First-principles data

## N on O's site in amorphous InGaZnO4 (cooled at 270 K/ps), at an O site originally bonded to Ga at 1.84 Å, Zn at 1.98 Å, Zn at 2.15 Å, In at 2.20 Å, Fermi level at the conduction band minimum, against ½N2 and ½O2
HSE results
remark: a learned potential made the glass; not checked against measurements, and a related check on crystals missed; one site in one model
formation energy (charge +1): 6.00 eV
formation energy (charge -1): 3.69 eV

## hydroxylated monoclinic ZrO2(-111) surface (4.5 bridging OH/nm²), Zr atom (in C9H17N2O3Zr; bonded to 2 N and 3 C, and to 2 O of the surface) of the adsorbed product of the step O-Zr(C5H5)(NMe2)2* + O3 → O-Zr(NMe2)2(C5H5O3)* (earlier: ZrCp(NMe2)3 binds at O-H and loses NMe2 as HNMe2), adsorption density 0.75 nm⁻²
HSE06 ΔSCF on r²SCAN+rVV10 geometries results
remark: its lab check passed, but had no case like this; its calibration, in a metal, may not carry over; the product may have lower forms; less sure for a transition metal in a compound
core-level Zr 3d5/2 binding energy (from the vacuum level of the adsorbate-free surface, calibrated to one measured line): 185.29 eV

## initially unpassivated, dimerized silicon (100) in the buckled p(2×2) structure, after adsorbing 5.1 fluorine atoms per nm², reaction 1/2 F2(g) → F(surface), periodic surface cell, 1.18 nm² in area
rev-vdW-DF2//r²SCAN+rVV10 results
remark: r2SCAN+rVV10 missed its lab check on metals
mean reaction energy (from zero up to this coverage): -4.59 eV
mean reaction energy (from 3.4 per nm² up to this coverage): -4.59 eV

## clean molybdenum (110) surface, Mo(CO)6 adsorbed on a full inhibitor layer of butanoic acid (bound by nPrCOOH → C4H7O* + O* + ½ H2; 3.9 per nm²), 1.54 nm² of surface per supercell
transition-state theory on r²SCAN+rVV10 results
remark: not checked against measurements; with estimated vibrations
Arrhenius activation energy of molecular desorption (250 °C): 0.38 eV
log10 of the prefactor of molecular desorption in s⁻¹ (250 °C): 16.4
log10 of the rate constant of molecular desorption in s⁻¹ (150 °C): 11.9
log10 of the rate constant of molecular desorption in s⁻¹ (250 °C): 12.7